When CHfMo2N3Ti (P3m1, No. 156) (1/1 superlattice) is calculated with r2SCAN (remark: doubtful), the density of states within about 0.4 eV of the Fermi level is 0.620 states/eV per atom.